Crystal & Space group & Case & Functional & Remark & Result \\
\hline
gas-phase reaction Ti(OH)(OMe)3 → Ti(OMe)3 + OH & - & - & PBE0-D3(BJ) & - & d$_{reactant}$(Ti-O), leaving ligand 1.821 angstrom; total Wiberg-Mayer bond order to the leaving ligand 0.93; inverse compliance constant of the breaking bond 337 N/m; sum of Bader atomic charges over the leaving ligand in the reactant -0.61 e; vertical bond dissociation energy, electronic energy only 478 kJ mol⁻¹ \\
water-solvated [Hf(C$_5$H$_7$O$_2$)(OH)$_3$(H$_2$O)] complex & - & octahedral, singlet, ligand bound by 2 carbonyl O; ligand, in any protonation state: acetylacetonate & ωB97M-V/SMD//B3LYP-D4 with 12 explicit outer waters & - & total IAO charge on the outer water molecules -0.08 e \\
ZrSi$_2$ & Cmcm & point defect Ti$_{\mathrm{Si}}$, the 4c Si site whose nearest neighbor is Si at 2.60 Å & r2SCAN & not checked against measurements; it's magnetic in only some functionals & defect formation energy relative to the lowest-energy Ti site at the Zr-rich limit where a native defect becomes spontaneous 0.82 eV; defect formation energy relative to the lowest-energy Ti site at the Si-rich limit where a native defect becomes spontaneous 5.15 eV; formation energy relative to the most stable Ti site, at the midpoint of the chemical potential range 2.80 eV \\
gas-phase dissociative ionization e⁻ + PtMe2(cod) → PtMe2 + cod⁺ + 2 e⁻ & - & cod: 1,5-cyclooctadiene & r²SCAN-D4//ωB97X-D3(BJ) & not checked against measurements & thermochemical onset at 0 K 10.88 eV \\